Computed values

r2SCAN+rVV10 predicts that Ni3Co8Fe (P-31m, trigonal) (remark: doubtful: it includes the strain energy of another functional's geometry) has a ΔEf of 0.0 eV per atom.
optB88-vdW predicts that the (110) surface of TiPdZn2 (F-43m) (8.6 Å film) has an electron work function of 4.5 eV.
HSE06 gives W3B2(101) (P4/mbm, tetragonal) (8.4 Å film) (remark: doubtful: it includes the strain energy of another functional's geometry) a surface formation energy of 3.6 J/m^2.
r2SCAN predicts that PbSnSTe (Pmm2) has an average volume per atom of 30 A^3/atom.